First-principles data

crystal & space group & case & functional & remark & result \\
\hline
Ir$_{8}$Ru(110) & No. 139 & 22.9 Å thick layer & HISS & - & electronic DOS in a window of about ±0.2 eV centered on the Fermi energy 0.652 states/eV per atom \\
Sn3AsTe2 & C2/m & (001) surface, 19.7 Å film & DFT-r2SCAN & - & electronic DOS in a window of about ±0.2 eV centered on the Fermi energy 0.389 states/eV per atom \\
Sc$_{4}$SiTe$_{3}$(100) & No. 139 & 5.7 Å thick layer & DFT-HSE06 & - & electronic DOS in a window of about ±0.2 eV centered on the Fermi energy 0.431 states/eV per atom \\
Zr3Ni4Si2 & P-62m & - & vdW-DF3-opt1 & - & electronic DOS in a window of about ±0.2 eV centered on the Fermi energy 0.902 states/eV per atom \\
Zr$_{3}$Fe$_{2}$Si$_{4}$ & No. 12 & - & DFT-HSE06 & - & electronic DOS in a window of about ±0.2 eV centered on the Fermi energy 0.264 states/eV per atom \\
IrIn2 & Fm-3m & - & optB88-vdW & - & electronic DOS in a window of about ±0.2 eV centered on the Fermi energy 0.495 states/eV per atom; mean carrier speed at the Fermi energy 8.196 10⁵ m/s \\
In$_{3}$CuAgAu(110) & No. 12 & 4.7 Å thick layer & DFT-r2SCAN & doubtful & electronic DOS in a window of about ±0.2 eV centered on the Fermi energy 0.395 states/eV per atom \\
AgZr$_{4}$(101) & No. 139 & 9.4 Å thick layer & DFT-PBEsol & - & electronic DOS in a window of about ±0.2 eV centered on the Fermi energy 1.266 states/eV per atom \\